{"formula": "ZnSiN2", "sg": "P3m1", "case": "-1% uniaxial strain along [0001]", "xc": "GW (G0W0@LDA)", "calculated band-gap energy [eV]": 2.06}
{"formula": "orthorhombic Ti3SrBa2O9", "sg": "Amm2, No. 38", "xc": "r2SCAN", "remark": "doubtful", "harmonic mean of the directional hole effective masses [m0]": 1.403}
{"formula": "Mo2SeS3", "case": "sheet", "xc": "PET-OMat-S (machine-learned potential)", "E_form [eV/atom]": -0.85}
{"formula": "orthorhombic Ru4MoNb3", "sg": "Pmmm, No. 47", "xc": "r2SCAN", "cell parameter a [Å]": 2.977, "b [Å]": 6.008, "cell length c [Å]": 6.972, "mass density [g/cm3]": 10.37, "average nearest-neighbor distance ⟨d_NN⟩ [Å]": 2.702, "shortest Mo–neighbor distance in the first coordination shell [Å]": 2.662}
{"formula": "Ga5P4As", "sg": "R3m", "xc": "r2SCAN", "remark": "doubtful: it includes the strain energy of another functional's geometry", "E_form [eV/atom]": -0.50}
{"formula": "tetragonal AgInCu2Au2", "sg": "I4mm, No. 107", "xc": "PBEsol", "E_form [eV/atom]": 0.00}
{"formula": "monoclinic Sn6Cu5Au", "sg": "C2/m, No. 12", "case": "+1.5% [100] uniaxial strain", "xc": "PBEsol", "N(E) within ~0.4 eV of E_F [states/eV per atom]": 0.343, "ΔE vs. the undeformed cell [meV per atom]": 1.090, "uniaxial normal stress (compression negative) [GPa]": 1.140}
{"formula": "ZnAl2O4 spinel", "sg": "Fd-3m", "case": "+2.4% biaxial strain in the (001) plane, other dimensions held", "xc": "r2SCAN", "electron effective mass [m0]": 0.35}